* (101) surface of α-cristobalite SiO2 with 4.9 Q³ silanols per nm², reaction O-BBr2* + H2O → O-BBr(OH)* + HBr (co-reactant's ligand exchange; following O-H* + BBr3 → O-BBr2* + HBr; the grafted B is bonded to one O of the surface), computational cell spanning 1.63 nm^2: r2SCAN+rVV10 saddle-point distance R(B···O) of the bond formed in the reaction 1.42 Å, saddle-point distance R(H···O) of the bond formed in the reaction 1.08 Å, saddle-point distance R(H···Br) of the bond formed in the reaction 1.96 Å, transition-state O-H bond length, shorter of the two bonds broken 1.06 Å, transition-state O-H bond length, longer of the two bonds broken 1.38 Å, TS bond length of the scissile B-Br bond 2.54 Å